DFT results

a-In–Ga–Zn–O with cation ratio In:Ga:Zn = 1:1:4, O atom (bonded to 1 Ga and 2 Zn; 3.23 Å from the defect) at an O vacancy (charge 0; the missing O was bonded to 4 Zn; nearest metals Zn at 1.7 Å, Zn at 1.8 Å, Zn at 2.0 Å, Zn at 2.1 Å and Zn at 2.8 Å)
functional: LAK on r2SCAN geometries
remark: such values missed their lab check; a learned potential made the glass
¹⁷O quadrupolar coupling constant C_Q: 3.71 MHz

low-density amorphous structure of InGaZnO4 at 5.53 grams per cubic centimetre, O atom (bonded to 2 In and 1 Ga at 1.85 to 2.06 Å), pristine structure from quench run 5
functional: r2SCAN with semicore states
remark: such values missed their lab check; a learned potential made the glass
¹⁷O quadrupolar coupling constant C_Q: 4.19 MHz

amorphous In2O3, O atom (bonded to 4 In at 2.16 to 2.34 Å), pristine structure from quench run 3
functional: r2SCAN with semicore states
remark: such values missed their lab check; a learned potential made the glass
¹⁷O quadrupolar coupling constant C_Q: 2.30 MHz

a-In–Ga–Zn–O with cation ratio In:Ga:Zn = 1:2:1, O atom (bonded to 1 In, 2 Ga and 1 Zn; to 2 Ga and 1 Zn without the defect; 2.57 Å from the defect) at an O vacancy holding two H (charge 0; as two H on metals; the missing O was bonded to 1 Ga and 3 Zn; nearest metals Zn at 1.7 Å, Zn at 1.9 Å, Zn at 1.9 Å, Ga at 2.4 Å and In at 3.5 Å)
functional: r2SCAN
remark: such values missed their lab check; a learned potential made the glass; includes a lasting rearrangement of the glass
¹⁷O quadrupolar coupling constant C_Q: -3.26 MHz
quadrupolar asymmetry: 0.70